Simulation summary

According to r2SCAN meta-GGA, Ta2RhAu in P4/mmm, no. 123 has an electronic DOS at the Fermi energy of 0.83 per eV per atom.
According to r2SCAN meta-GGA, Pd12Cu5Au in C2/m, no. 12 has an electronic DOS at the Fermi energy of 1.09 per eV per atom.
At the r2SCAN meta-GGA level, InGaSn2 in P4/mmm, no. 123 shows an electronic DOS at the Fermi energy of 0.47 per eV per atom.
According to r2SCAN meta-GGA, Ta2Ru5Si in Pbam, no. 55 has an electronic DOS at the Fermi energy of 0.51 per eV per atom.
At the r2SCAN meta-GGA level, Sr2NiPd4As3 in P-4m2, no. 115 shows an electronic DOS at the Fermi energy of 0.56 per eV per atom.
According to r2SCAN+rVV10, Y4Sb3S in Cmmm has an electronic DOS at the Fermi energy of 0.24 per eV per atom.
At the r2SCAN meta-GGA level, TaW2 in I4/mmm, no. 139 shows an electronic DOS at the Fermi energy of 0.38 per eV per atom.
According to r2SCAN meta-GGA, SrLa2Ag2Al7 in R-3m has an electronic DOS at the Fermi energy of 0.44 per eV per atom.
According to r2SCAN meta-GGA, Sr2GaGe6 in C2/m, no. 12 has an electronic DOS at the Fermi energy of 0.19 per eV per atom.
At the r2SCAN meta-GGA level, Cr3Co3B8 in Pmm2, no. 25 shows an electronic DOS at the Fermi energy of 0.38 per eV per atom.
At the r2SCAN+rVV10 level, La7CuBr12 in R-3, no. 148 shows an electronic DOS at the Fermi energy of 0.40 per eV per atom.
According to r2SCAN meta-GGA, La2PdZn3 in Fmmm, no. 69 has an electronic DOS at the Fermi energy of 0.80 per eV per atom.
According to r2SCAN+rVV10, Sr2CuAsP in Pmmn has an electronic DOS at the Fermi energy of 0.30 per eV per atom.
According to r2SCAN meta-GGA, Ag2Zn5 in C2/m, no. 12 has an electronic DOS at the Fermi energy of 0.20 per eV per atom.
At the r2SCAN meta-GGA level, Au4InSi in P-1 shows an electronic DOS at the Fermi energy of 0.27 per eV per atom.
According to r2SCAN meta-GGA, Sc5Mg2Ir2In in P4/mbm, no. 127 has an electronic DOS at the Fermi energy of 0.77 per eV per atom.
According to r2SCAN meta-GGA, Ru3Si in P4/mmm, no. 123 has an electronic DOS at the Fermi energy of 0.61 per eV per atom.
At the r2SCAN meta-GGA level, Sr2Rh2Ga in C2/c, no. 15 shows an electronic DOS at the Fermi energy of 0.38 per eV per atom.
At the r2SCAN meta-GGA level, Y3IrPdAl2Sn2 in Amm2 shows an electronic DOS at the Fermi energy of 0.41 per eV per atom.
According to r2SCAN meta-GGA, Ca2AgAu in P21/m, no. 11 has an electronic DOS at the Fermi energy of 0.62 per eV per atom.
At the r2SCAN meta-GGA level, Sr3Pd2Ge4 in C2/m, no. 12 shows an electronic DOS at the Fermi energy of 0.39 per eV per atom.
At the r2SCAN meta-GGA level, LaRh2B2C in I4/mmm, no. 139 shows an electronic DOS at the Fermi energy of 0.33 per eV per atom.
According to r2SCAN meta-GGA, Ti6In2CO in Fm-3m, no. 225 has an electronic DOS at the Fermi energy of 0.52 per eV per atom.
At the r2SCAN meta-GGA level, Ta6ReTc in I4/mmm, no. 139 shows an electronic DOS at the Fermi energy of 0.56 per eV per atom.
At the r2SCAN meta-GGA level, ScNiSb2 in P4/nmm, no. 129 shows an electronic DOS at the Fermi energy of 0.59 per eV per atom.
According to r2SCAN meta-GGA, Ru2Rh6Pt in C2/m, no. 12 has an electronic DOS at the Fermi energy of 1.07 per eV per atom.
At the r2SCAN meta-GGA level, V6Mo5Sb in Immm shows an electronic DOS at the Fermi energy of 0.60 per eV per atom.
At the r2SCAN meta-GGA level, La3IrGa3Sn2 in P-62m shows an electronic DOS at the Fermi energy of 0.38 per eV per atom.
At the r2SCAN meta-GGA level, La3Fe7Ga2 in R-3m shows an electronic DOS at the Fermi energy of 0.61 per eV per atom.
According to r2SCAN meta-GGA, VFe2Rh5 in Pbam, no. 55 has an electronic DOS at the Fermi energy of 0.46 per eV per atom.
At the r2SCAN meta-GGA level, Sr2PdZn4Ga3 in P-4m2, no. 115 shows an electronic DOS at the Fermi energy of 0.36 per eV per atom.
At the r2SCAN meta-GGA level, Sr2IrCuAl4 in Amm2 shows an electronic DOS at the Fermi energy of 0.45 per eV per atom.